{"compound": "YNbO4", "space_group": "P2/c", "method": "PBEsol", "polycrystalline shear wave velocity [km s⁻¹]": 3.513, "Debye temperature from elastic constants [K]": 510.8}
{"compound": "YScCu2", "space_group": "P4/mmm, #123", "method": "PBEsol", "polycrystalline shear wave velocity [km s⁻¹]": 2.583, "Debye temperature from elastic constants [K]": 325.9}
{"compound": "Ga7AsP3Sb3", "space_group": "R3, #146", "method": "PET-OMAD-S (machine-learned potential)", "polycrystalline shear wave velocity [km s⁻¹]": 2.656, "Debye temperature from elastic constants [K]": 306.0}
{"compound": "LiAgPdH2", "space_group": "Cmcm, #63", "method": "PET-MAD-S 1.6 (machine-learned potential)", "polycrystalline shear wave velocity [km s⁻¹]": 1.757, "Debye temperature from elastic constants [K]": 266.2}